Computed values

* F-decorated As vacancy near the Al2O3 interface on the As-terminated In0.5Ga0.5As(001) surface, 1.1 Å into the In0.5Ga0.5As from interface 1, the upper As-terminated (001) face of In0.5Ga0.5As against Al2O3: TASK (remark: one site in one model; the same calculation in HSE06 missed its lab check) defect transition level (+2/0) above EV of In0.5Ga0.5As 0.37 eV